{"formula": "ordered AlAs0.2Sb0.8", "sg": "Imm2, orthorhombic", "case": "at 0.5 GPa", "xc": "DD-r2SCANH", "calculated E_gap [eV]": 1.63}
{"formula": "HfTe", "sg": "I41md", "case": "+4.5% shear strain between [110] and [001]", "xc": "HSE12s", "calculated E_gap [eV]": 0.00}
{"formula": "CsHSe", "sg": "P21/m, monoclinic", "xc": "r2SCAN0", "calculated E_gap [eV]": 4.63}
{"formula": "ZrTi5Sn2", "sg": "I4/mmm", "xc": "DFT-PBEsol", "calculated E_gap [eV]": 0.00}
{"formula": "RuAl7", "sg": "P-1, triclinic", "xc": "DFT-r2SCAN", "calculated E_gap [eV]": 0.00}
{"formula": "MgCu4Zn2Ga", "sg": "P4/mmm", "xc": "r2SCAN+SOC", "calculated E_gap [eV]": 0.00}
{"formula": "AgLiIn2Se4", "sg": "I-4, tetragonal", "case": "on the lattice of NaLiIn2Se4", "xc": "DFT-HSE06", "calculated E_gap [eV]": 1.65}
{"formula": "ZrGe2O6", "sg": "P-31m, trigonal", "case": "+2.25% shear strain between [11-20] and [0001]", "xc": "HISS+SOC", "calculated E_gap [eV]": 6.20}